According to HSE06, an O vacancy with added S near the interface of amorphous Al2O3 on amorphous InGaZnO4 (0.4 Å into the amorphous Al2O3 from interface 2) (remark: one site in one model; a nearby site is lower; a lower state of another sort isn't counted; includes a wider rearrangement of the stack; not checked against measurements) has a binding energy (positive if bound) relative to a free S atom (charge +1 before and after) of 2.74 eV.

At the r²SCAN with HSE06 band edges level, N on O's site in HfZrO4 [Cmmm] (on the 4g site with 1 Hf + 2 Zr neighbours at a mean 2.10 Å, in the growth that favours it most, with chemical potentials relative to the elements of -1.03 eV for N and -4.13 eV for O) (remark: the host itself is unstable; the chemical potentials are unsure; not checked against measurements) shows a formation energy with Fermi level in mid gap of 1.52 eV.

At the ωB97M-V//ωB97X-D3(BJ) level, electron-impact dissociative attachment of MoO2HCl gas forming Mo(O)HCl and O⁻ (remark: not checked against measurements; unsure, as CCSD(T) disagrees) shows a thermochemical threshold energy at 0 K of 4.56 eV.

At the DD-PBE0 on HSE06 geometries level, Fe at an interstitial site (Fe_i) in beta-silicon nitride (charge -2, spin 1, about Cs symmetry, nucleus: N with 4 Si at 1.80 to 1.89 Å, 2.78 Å from the atom with the most spin) (remark: the sign means little, as η is near 1) shows a quadrupole coupling eQVzz/h of ¹⁴N of -1.33 MHz.

According to CCSD(T)//ωB97X-D3(BJ), gaseous ZrCl2I (name: dichloroiodozirconium) (remark: not checked against measurements; probably a little low, as the bonds to iodine come out too short) has a vertical electron affinity of 1.36 eV.

According to HSE06, polar orthorhombic (Pca21) HfO2 with Lu on 6.25% of the cation sites and Nb on 6.25% of the cation sites (stress-free, one quasi-random Hf28Lu2Nb2O64 cell, single domain, axis 1 the long one and 3 along the polarization as counted from fluorite) (remark: not checked against measurements) has a piezoelectric constant e33 of -1.31 C/m², a piezoelectric constant e31 of -2.08 C/m², a piezoelectric constant e32 of -1.49 C/m², a piezoelectric constant e15 of -0.34 C/m² and a piezoelectric constant e24 of 0.59 C/m².

At the rev-vdW-DF2//r²SCAN+rVV10 level, a full inhibitor layer of aniline (bound by aniline + OH* → C6H6N* + H2O) on non-crystalline HfO2 with 6.7 surface OH groups per square nanometer (in-plane cell area 1.19 nm², areal density of 4.2 molecules/nm²) (remark: r2SCAN+rVV10 missed its lab check on layers' densities and losses; one patch of a glass that a learned potential made; the full layer is unfavourable at 200 °C and 100 Pa) shows a mean reaction energy per molecule of 0.41 eV and a reaction energy of putting back the most weakly held molecule of 0.74 eV.

At the PBEsol + Boltzmann transport with a constant relaxation time level, C15 Al2Ca [Fd-3m] (r2SCAN structure) (remark: the same calculation in r2SCAN missed its lab check on Hall coefficients for a constant mean free path) shows an ordinary weak-field Hall coefficient at 295 K (negative if electron-like) of 1.80 ×10⁻¹⁰ m³/C.